We ran LAK on r2SCAN geometries on a Zn atom (neighbours O at 1.86, 1.92, 2.06 and 2.08 Å; nearest metal Ga at 2.83 Å; 4.13 Å from the defect) at interstitial H (charge 0; as H on metal; nearest metals In at 2.0 Å, Ga at 2.1 Å, Ga at 2.7 Å, Ga at 2.7 Å and In at 2.8 Å) in InGaZnO4 (amorphous, quench rate = 3 K/ps) (remark: a learned potential made the glass; the structure isn't a minimum in HSE06; the isotropic part lacks core polarization; this form is never the stable one in HSE06) and found that its isotropic ⁶⁷Zn hyperfine coupling is -2.0 MHz, its principal ⁶⁷Zn hyperfine value (smallest in size) is 0.0 MHz, its principal ⁶⁷Zn hyperfine value (middle in size) is -2.2 MHz and its principal ⁶⁷Zn hyperfine value (largest in size) is -3.8 MHz.